First-principles data

Compound  Space group  Theory  Remark  Formation energy [eV/atom]
GeBiSbTe4  I-4m2, tetragonal  DFT-r2SCAN  doubtful: it includes the strain energy of another functional's geometry  0.0